Computed values

| crystal | symmetry | system | method | work function [eV] |
|---|---|---|---|---|
| cubic TaNbRe2 | No. 225 | (211) face | r2SCAN | 4.06 |